Simulation summary

| Compound | System | Method | Remark | Result |
|---|---|---|---|---|
| α-cristobalite SiO2(101) surface with 4.9 single silanols/nm² | etch step (*O)3Si(NH2) + HF(g) → (*O)3SiF + NH3(g) (HF replacing NH2), 1.63 nm² cell | r2SCAN+rVV10 | - | HOMO level of the slab before the etch step (E_vac = 0) -7.45 eV; LUMO level of the slab before the etch step (E_vac = 0) -1.41 eV; vacuum-aligned highest occupied level of the product slab, free of gaseous products -8.22 eV; vacuum-aligned lowest unoccupied level of the product slab, free of gaseous products -1.53 eV |
| clean p(2×2)-reconstructed Si(100) surface with asymmetric (buckled) dimers after uptake of 0.8 HBr/nm² | 1.18 nm² cell | r2SCAN+rVV10 | this method missed its lab check on level shifts | vacuum-referenced valence-band maximum (VBM) of the slab -5.43 eV; conduction band minimum of the slab relative to vacuum -4.87 eV |
| Si3N4 (amorphous, surface F: 4.3 nm⁻², surface NH: 4.3 nm⁻²) | etch step (*N)SiF3 + HF(g) + HF(g) → *NH + HF(g) + SiF4(g) (HF breaking the last Si-N back bond, with a second HF as the proton's relay; once the site has reacted with 2 HF), at the Si that starts bonded to F at 1.57, F at 1.57, F at 1.58 and N at 1.68 Å, whose 1.68 Å bond breaks, 1.16 nm² cell | r2SCAN+rVV10 | its edge-sharing tetrahedra may be unusually reactive; one patch of a glass that a learned potential made; one site of one small amorphous model; the reference surface relaxed to a lower form; the surface is metastable, as it has a lower form | vacuum-aligned highest occupied level of the product slab, free of gaseous products -5.73 eV; vacuum-aligned lowest unoccupied level of the product slab, free of gaseous products -1.53 eV; change in supercell dipole along the outward surface normal, from the pre-reaction surface to the post-reaction surface free of gaseous products 0.42 e Å |
| amorphous HfO2 with 6.7 OH per nm² | full inhibitor layer of hexafluoroacetylacetone (enol) (bound by Hhfac + OH* → C5HO2F6* + H2O), 1.19 nm² cell, 2.5 molecules per nm² | r2SCAN+rVV10 | one patch of a glass that a learned potential made | slab E_HOMO (vacuum level = 0) -6.00 eV; conduction band minimum of the slab relative to vacuum -4.02 eV |